rev-vdW-DF2 predicts that Zn_Se defect in a free-standing 2H-WSe2 monolayer (remark: a lower bound, as the guest's own compounds aren't counted; not checked against measurements) has a formation energy when neutral (W-rich, with Zn from hcp Zn) of 2.72 eV and a formation energy when neutral (Se-rich, with Zn from hcp Zn) of 3.46 eV.